Simulation summary

Formula & Space group & System & Theory & Remark & Electron injection barrier from InP (DD-RSH-CAM) [eV] & min(Φ$_e$, Φ$_h$) for injection from InP (DD-RSH-CAM) [eV] \\
\hline
Ga(OH)$_2$F & #2 & (11$\bar{1}$) facet, against: InP & band alignment in DD-RSH-CAM (as a correction to r2SCAN+rVV10) & about 0.5 eV more on a face of like energy & 0.76 & 0.76 \\